DFT results

bare Ru(0001) versus amorphous HfO2 with 6.7 F per nm², initial uptake of tricarbonyl(trimethylenemethane)ruthenium with no inhibitor, precursor at 10 Pa by transition-state theory on r2SCAN+rVV10 (no better than guessing on published processes) (remark: this method missed its lab check on sticking probabilities; first steps on ideal surfaces, not a film's selectivity; one patch of a glass that a learned potential made; the slab has a lower form; this approach missed its lab check on selectivity; uptake on Ru(0001) may be too high) → decadic logarithm of the precursor uptake rate on Ru(0001) divided by that on fluorinated HfO2 at 150 °C 13.5, decadic logarithm of the precursor uptake rate on Ru(0001) divided by that on fluorinated HfO2 at 250 °C 11.9, decadic logarithm of the precursor uptake rate on Ru(0001) divided by that on fluorinated HfO2 at 350 °C 10.8